First-principles data

r²SCAN+U predicts that SrCrO3 (space group P4/mmm) has a density of 5.59 g cm⁻³.

r2SCAN predicts that ThRuSn (space group Pnma, No. 62) has a density of 10.96 g cm⁻³, a cohesion energy of 5.75 eV/atom and a DOS at EF of 0.351 per eV per atom.

LDA gives TiCr4Ge3 (space group I4/mcm, No. 140) a density of 7.89 g cm⁻³ and a DOS at EF of 0.80 per eV per atom.

r²SCAN+rVV10 predicts that Ba2MgPoO6 (space group Fm-3m, No. 225) has a density of 7.11 g cm⁻³, a formation energy with respect to competing phases of -86 meV per atom and a cohesion energy of 4.95 eV/atom.

PBE gives RbTh4As5 (space group R-3m, No. 166) a density of 7.70 g cm⁻³, a cohesion energy of 5.28 eV/atom and a DOS at EF of 0.38 per eV per atom.

r²SCAN+rVV10 predicts that Mg4AsCl5 (space group Cmmm, No. 65) has a density of 2.73 g cm⁻³, a formation energy with respect to competing phases of 80 meV per atom and a cohesion energy of 3.48 eV/atom.

r2SCAN predicts that Pb2(SO3)(SO4) (space group Pm) has a density of 6.07 g cm⁻³, a formation energy with respect to competing phases of 72 meV per atom and a cohesion energy of 4.33 eV/atom.

optB86b-vdW predicts that zinc-blende gallium monophosphide has a density of 4.07 g cm⁻³ and a formation energy with respect to competing phases of -337 meV per atom. In experiments on GaP (F-43m), the density is 4.138 g/cm³ (zinc blende).

r2SCAN gives NaHf3P4 (space group R-3m, No. 166) a density of 7.26 g cm⁻³, a formation energy with respect to competing phases of 19 meV per atom, a cohesion energy of 5.40 eV/atom and a DOS at EF of 0.21 per eV per atom.

r²SCAN+rVV10 predicts that ThPd (space group Pnma, No. 62) has a density of 11.67 g cm⁻³, a formation energy with respect to competing phases of -30 meV per atom, a cohesion energy of 6.15 eV/atom and a DOS at EF of 0.82 per eV per atom.

r2SCAN gives CuNiF4 (space group Cmmm) a density of 4.81 g cm⁻³, a formation energy with respect to competing phases of 36 meV per atom and a cohesion energy of 4.02 eV/atom.

r2SCAN predicts that AlSbO4 (aluminium antimonate) (space group I41md, No. 109) has a density of 5.76 g cm⁻³ and a cohesion energy of 5.23 eV/atom.

PBE predicts that CsNi2S4 (space group R-3m, No. 166) has a density of 3.84 g cm⁻³, a formation energy with respect to competing phases of 91 meV per atom, a cohesion energy of 3.69 eV/atom and a DOS at EF of 0.71 per eV per atom.

r²SCAN+rVV10 gives Hf2Bi (space group C2/m, No. 12) (no spin) a density of 13.36 g cm⁻³ and a cohesion energy of 5.50 eV/atom.

r2SCAN gives Rh4P3Te5 (space group Pm, No. 6) a density of 7.73 g cm⁻³, a cohesion energy of 4.08 eV/atom and a DOS at EF of 0.337 per eV per atom.

r2SCAN predicts that Ti3Al (space group P63/mmc) has a density of 4.28 g cm⁻³, a formation energy with respect to competing phases of -41 meV per atom, a cohesion energy of 4.71 eV/atom and a DOS at EF of 0.53 per eV per atom. Experiment gives Ti3Al (P63/mmc) a density of 4.183 g/cm³ (α2, D0_19).